harmonic transition-state theory on r2SCAN+rVV10//rev-vdW-DF2 gives dissociation of adsorbed C2H2 into adsorbed CHC and an adsorbed H atom on Ni-terminated δ-Ni2Si(100) (axes b < a < c) (remark: the same calculation in rev-vdW-DF2 missed its lab check on barriers) a log10 of the forward rate constant in s⁻¹ (200 °C) of 3.2, a log10 of the forward rate constant in s⁻¹ (300 °C) of 5.1, a log10 of the forward rate constant in s⁻¹ (400 °C) of 6.4, a log10 of the backward rate constant in s⁻¹ (300 °C, per site at unit coverages) of 7.8 and a log10 of the reaction probability per collision from the gas (300 °C) of 0.0.